Computed values

| Compound | Symmetry | Case | Theory | Remark | Calculated bandgap energy [eV] | measured |
|---|---|---|---|---|---|---|
| (0 1 0)-oriented Cd5SSe2Te2 surface | Cm | t_film = 4.4 Å | PBEsol+D3 | - | 2.23 | - |
| YScO3 (yttrium scandate) | R-3 | (10-11) face, t_film = 13.6 Å | HSE03+SOC | - | 4.13 | YScO3 (phase not stated): band gap 5.8 eV (film, co-sputtered on Ge) |
| (1 0 0)-oriented Sr2AlBiO6 surface | I4/m | t_film = 11.1 Å | EV93 | - | 0.44 | - |
| HgGa4P4Se | R3m | (11-20) surface, 7.8 Å film | HSE06 hybrid DFT | - | 2.10 | - |
| (1 1 0)-oriented HfZr4Zn surface | P4/mmm | t_film = 8.9 Å | GGA-PBEsol | - | 0.00 | - |
| Sb4SeTe5 | Imm2 | (100) surface, 8.7 Å film | HSE06 hybrid DFT | - | 0.00 | - |
| Sr4In2Ga | - | slab model of the (10-11) surface, thickness ≈ 14 Å, indices referred to the ordered cell, Ba substituted for the outermost Sr | optB88-vdW | - | 0.00 | - |
| YSc3AlN5 | Imm2 | - | GW (G0W0 from r²SCAN) | - | 1.21 | - |
| SrSnS2 | P21/m | (100) surface, 12.6 Å film | r²SCAN+D3(BJ)-ATM | - | 1.39 | - |
| ScBN2 | P3m1 | - | HSEsol | - | 3.07 | - |
| (0 1 0)-oriented Y3Au2Ge4 surface | C2/m | t_film = 6.6 Å | GGA-PBEsol | - | 0.00 | - |
| (10-11)-oriented ScInO surface | R-3m | t_film = 8.9 Å | GGA-PBEsol | - | 0.00 | - |
| SrS3 (strontium trisulfide) | - | slab model of the (100) surface, approx. thickness 13 Å, O instead of the outermost S | sX-LDA | doubtful: the cells may differ in a second way, such as a distortion that only some of them made, so their differences needn't come from the stated change | 2.38 | - |
| (0 0 1)-oriented MgZrSb surface | I4/mmm | t_film = 7.4 Å | r²SCAN+SOC | - | 0.00 | - |
| (0 0 1)-oriented MoRu6 surface | C2/m | t_film = 11.9 Å | WC | - | 0.00 | - |
| (1 0 0)-oriented Zr2Zn3 surface | P4/mbm | t_film = 6.5 Å | HSE06 hybrid DFT | - | 0.00 | - |